PBEsol run on Pd3Sn in I4/mmm, at the lattice parameters of Ni3Sn finished: phonon-limited resistivity at 300 K = 2.4 μΩ cm
r2SCAN run on Sc2S in P63mc (remark: doubtful) finished: phonon-limited resistivity at 300 K = 161.6 μΩ cm